compound & symmetry & method & ΔHf [eV atom⁻¹] \\
\hline
CrP₂O₇ & C2/c, No. 15 & r²SCAN+U & -2.28 \\
C₂H₁₀Co₂F₄N₂O₆P₂ & C2/c, No. 15 & r²SCAN+rVV10 & -1.34 \\